Crystal; Symmetry; Case; Method; Remark; Bader charge of the Nb atom in charge state -1 [e]
ordered Ga₀.₇₅Al₀.₂₅P; P4̄3m; point defect Nb_Al, an ordered alloy; r²SCAN; this charge state isn't settled; 1.23